Simulation summary

When HfCr2C2 [R-3m] is calculated with DFT-PBEsol, the formation enthalpy is -0.3 eV per atom. We ran DFT-r2SCAN on tetragonal Rb<sub>2</sub>TiWN<sub>4</sub> [I-4] and found that its formation enthalpy is -1.0 eV per atom. When hexagonal NbS [P6<sub>3</sub>/mmc] (initially wurtzite) is calculated with DFT-HSE06 (remark: doubtful: it includes the strain energy of another functional's geometry), the formation enthalpy is -0.5 eV per atom. We ran vdW-DF-C09 on monoclinic AlGaN<sub>2</sub> [P2<sub>1</sub>/m] (remark: doubtful: it includes the strain energy of another functional's geometry) and found that its formation enthalpy is -0.2 eV per atom. We ran MACE-MPA-0 (machine-learned potential) on tetragonal RhAg<sub>3</sub>Pd<sub>2</sub> [P4/mmm] and found that its elastic stiffness coefficient c<sub>44</sub> is 61.48 GPa, its ν (Hill average) is 0.343, its polycrystalline longitudinal sound velocity is 3.927 km s⁻¹, its polycrystalline shear wave velocity is 1.921 km s⁻¹ and its Debye temperature from elastic constants is 252.6 K. When monoclinic In<sub>2</sub>Ga<sub>3</sub>P<sub>4</sub>As [Cm] (+1% uniaxial strain parallel to [100]) is calculated with DFT-HSE06, the longest Ga–neighbour distance in the first coordination sphere is 2.459 angstrom and the mean strain normal to the load axis is -0.207 %. When tetragonal Rb<sub>2</sub>MnBr<sub>4</sub> [I4/mmm] is calculated with DFT (LDA) (remark: not the ground state), the atomic volume is 31 Å3/atom. We ran DFT-r2SCAN on rhombohedral Sr<sub>3</sub>Sc<sub>4</sub>O<sub>9</sub> [R3] (remark: doubtful) and found that its directional harmonic mean hole mass ⟨1/m<sub>h</sub>*⟩⁻¹ is 3.435 m₀. We ran DFT-PBEsol on cubic YRu [Pm-3m] (-2.25% uniaxial strain parallel to [111]) and found that its calculated bandgap is 0.0 eV. When rhombohedral Zr<sub>3</sub>MoC<sub>4</sub> [R-3m] is calculated with BEEF-vdW, the formation enthalpy is -0.7 eV per atom. We ran DFT-r2SCAN on monoclinic Mn<sub>2</sub>W<sub>5</sub> [C2/m] and found that its formation enthalpy is 0.2 eV per atom. We ran PET-OMat-S (machine-learned potential) on orthorhombic TiTaGe<sub>2</sub>Si<sub>2</sub> [F222] (remark: without LO-TO splitting) and found that its highest optical phonon frequency at Γ is 364 cm⁻¹. We ran evGW@r2SCAN on orthorhombic Au<sub>2</sub>AlGaSe<sub>4</sub> [I222] and found that its calculated direct band gap is 1.762 eV. We ran DFT-HSE06 on orthorhombic Ta<sub>3</sub>Co<sub>4</sub>Ge<sub>2</sub>Si<sub>2</sub> [Immm] (with the lattice vectors of Zr<sub>3</sub>Co<sub>4</sub>Ge<sub>2</sub>Si<sub>2</sub>) and found that its calculated bandgap is 0.0 eV. We ran WC on WGaBr6 [F-43m] and found that its calculated bandgap is 0.0 eV. We ran r2SCAN+SOC on CaCrCl6 [R-3] and found that its calculated bandgap is 0.0 eV. We ran HSEsol+SOC on Mo3W3Si2 [R32] (-1% biaxial strain in the (0001) plane) and found that its atomic volume is 14 Å3/atom. We ran DFT-HSE06 on tetragonal Lu<sub>5</sub>SbBi<sub>4</sub> [I4/m] (with the lattice vectors of Y<sub>5</sub>SbBi<sub>4</sub>) and found that its calculated bandgap is 0.0 eV. We ran DFT-HSE06 on hexagonal SnZnSe<sub>2</sub> [P6<sub>3</sub>mc] and found that its calculated bandgap is 1.1 eV. When triclinic Ba<sub>4</sub>Hg<sub>2</sub>AsP<sub>3</sub> [P1] (P1 ordering, 44% unlike pairs) is calculated with DFT-HSE06, the formation enthalpy is -1.0 eV per atom. We ran HSEsol on tetragonal MgCu<sub>2</sub>TiTe<sub>4</sub> [I-4] and found that its calculated direct band gap is 1.836 eV. We ran DFT (LDA) on monoclinic NbRu<sub>3</sub>O<sub>8</sub> [C2/m] and found that its density of states within about 0.4 eV of the Fermi energy is 0.718 states/eV per atom. When orthorhombic K<sub>2</sub>CuAgHf<sub>2</sub>S<sub>6</sub> [Amm2] is calculated with SevenNet-0 (machine-learned potential), the atomic volume is 23 Å3/atom. When TaMo4Se10 [P1] (at 4.5 GPa) is calculated with DFT-PBEsol, the density of states within about 0.4 eV of the Fermi energy is 0.312 states/eV per atom.